Simulation summary

Within HSE06 hybrid DFT, oxygen on the nitrogen site next to oxygen on the nitrogen site in h-boron nitride (at the measured lattice, charge +1, spin 1/2, about Cs symmetry, nucleus: B with 1 N at 1.46 Å and 2 O at 1.56 Å, with the most spin) is found to have a ¹¹B quadrupolar coupling constant CQ of -2.69 MHz, a nuclear quadrupole coupling asymmetry η of 0.66, a net unpaired spin inside the atomic Voronoi polyhedron of 0.681 electrons, an integrated s spin density inside the atomic PAW sphere of 0.107 electrons and a local p-channel spin population (PAW-sphere projection) of 0.278 electrons.